Simulation summary

formula & space group & method & elastic stiffness constant C$_{13}$ [GPa] & elastic stiffness constant C$_{33}$ [GPa] & elastic stiffness constant C$_{44}$ [GPa] & largest single-site spin moment (m$_{max}$) [μ_B] & ν (Hill average) & aggregate compressional wave velocity V$_P$ [km/s] \\
\hline
La$_2$Rh$_4$FeP$_3$ & P$\bar{4}$m2 & r²SCAN & 126.5 & 246.6 & 81.97 & 2.986 & 0.315 & 5.514 \\